With HSEsol, we obtain for RuRh3 (space group Pm-3m) a density of states within about 0.4 eV of the Fermi energy of 0.888 states/eV per atom. With GGA-PBEsol, we obtain for LaSc3S4 (space group Pm-3m) (ε_biax = +1.5% in the (001) plane, all other strains zero) a density of states within about 0.2 eV of the Fermi energy of 0.582 states/eV per atom, an E_strain of 7.011 meV atom⁻¹ and a mean biaxial stress (tension positive) of 3.656 GPa.